With HSE06-D3(BJ)//r²SCAN+rVV10, we obtain for the reaction Hf(hfac)2* + 2 F* → Hf vacancy + HfF2(hfac)2(g) at a top Hf atom (originally bonded to 6 F) on glassy HfF₄ (1.39 nm² cell) (remark: not checked against measurements; a state may be metastable; one site of one small amorphous model) a desorption energy of the volatile etch product of 2.85 eV.

Calculations on gaseous NHF (name: fluorohydridonitrogen) with ωB97X-D3(BJ) yield a q_Hirshfeld(N) of -0.07 e, a q_Hirshfeld(H) of 0.13 e, a q_Hirshfeld(F) of -0.05 e, a Hirshfeld spin density on N of 0.82, a Hirshfeld spin density on H of 0.04 and a Hirshfeld spin density on F of 0.14.

Calculations on the reaction [Al(H₂O)₆]³⁺ + CO₃²⁻ ⇌ [Al(HCO₃)(OH)(H₂O)₄]⁺ + H₂O in aqueous solution (ligand, in any protonation state: carbonate) with ωB97M-V/SMD//B3LYP-D4 with 12 explicit outer waters plus a DLPNO-CCSD(T) correction found without them (remark: the same calculation in ωB97M-V/SMD missed its lab check; the method's mean absolute error on like measurements is 2.3 log units) yield a decadic logarithm of the complexation constant at 25 °C of 10.6.

Calculations on a nitrogen dopant on an oxygen site (NO) in t-hafnium oxide with DD-RSH-CAM (remark: an unsure finite-size correction; this method missed its lab check) yield a transition level (+5/+4) above Ev of 2.37 eV and a transition level (+5/+4) below Ec of 4.95 eV.